* chalcopyrite As₂CdSi (space group I4̄2d), temperature: 300, bands: hse06, doping: 18: Boltzmann transport at a constant relaxation time (r2SCAN's bands fitted to HSE06's, without spin-orbit coupling) Seebeck coefficient with 10¹⁸ holes per cm³ at 300 K from the bands alone 361 μV/K, peak power factor with holes at 300 K for 10 fs 11.0 μW/(cm K²), peak power factor with holes at 300 K for 10 fs along the best axis 11.3 μW/(cm K²), ratio of the best axis's peak power factor with holes at 300 K to the worst axis's at that doping 1.0